Computed values

diamond cubic Si (Fd-3m), B on Si's site next to interstitial Cr, charge +1, spin 2, about Cs symmetry, nucleus: Si with 4 Si at 2.36 to 2.42 Å and 1 Cr at 2.82 Å, 2.82 Å from the atom with the most spin, mean of 2 alike by PBEsol on HSE06 geometries => integrated spin magnetization in the atom's Voronoi volume 0.062 electrons